Simulation summary

Compound & Symmetry & Functional & Average volume per atom [Å^3/atom] \\
\hline
tetragonal WRh₂Zn & P4/mmm & DFT-r2SCAN & 14.0 \\